crystal & system & functional & remark & result \\
\hline
gallium arsenide (GaAs) & interstitial N atom, charge +1, Cs symmetry, local vibrational mode: the highest of 3, mainly a stretch of Ga-N & r2SCAN & the structure may be metastable in r2SCAN & harmonic wavenumber shift Δν for ¹⁵N-for-¹⁴N substitution at the defect's nitrogen atom -20.8 cm⁻¹ \\
gallium phosphide (GaP) & vacancy–N defect pair (v_P–N_P), charge +3, Cs symmetry, local vibrational mode: the 2nd highest of 3 & r2SCAN & - & harmonic wavenumber shift Δν for ¹⁵N-for-¹⁴N substitution at the defect's nitrogen atom -14.4 cm⁻¹ \\
gallium nitride (GaN) & Si–Mn defect pair (Si_Ga–Mn_Ga), charge 0, Cs symmetry, local vibrational mode: the 5th highest of 8, mostly of atoms other than the defect's Si, in a phonon gap & r2SCAN & its lab check passed, but had no case like this & isotopic shift in harmonic frequency on replacing ¹⁴N with ¹⁵N at a site 1.74 Å from the defect's Si -9.9 cm⁻¹ \\
indium phosphide (InP) & O–Be defect pair (O_P–Be_In), charge +2, Cs symmetry, local vibrational mode: the 5th highest of 8 found about its light atoms & r2SCAN & - & harmonic wavenumber shift Δν on substituting ¹⁸O for ¹⁶O at the defect's oxygen site -0.8 cm⁻¹ \\